Simulation summary

Task: estimate the r²SCAN on HSE06 geometries result for Cr replacing Si (Cr_Si) in 4H-CSi (4H polytype, charge 0, spin 1, on the quasi-cubic site of Si, about C3v symmetry, nucleus: C with 3 Si at 1.87 to 1.88 Å and 1 Cr at 1.94 Å, 1.94 Å from the atom with the most spin, mean of 3 alike) (remark: in a test radical the isotropic part was over 25% off the all-electron value).
Answer: A_iso(¹³C) -17.6 MHz and dipolar ¹³C hyperfine coupling constant T (A∥ = a_iso + 2T) -1.03 MHz